An O atom (bonded to 2 In and 2 Ga at 1.88 to 2.38 Å) in a-InGaO (In:Ga = 1:1) (no defects, quench #5) was studied in DFT-r2SCAN (remark: such values missed their lab check; a learned potential made the glass; the sign means little, as η is near 1), where its C_Q(¹⁷O) equals 3.03 MHz and its η$_{Q}$ equals 0.91.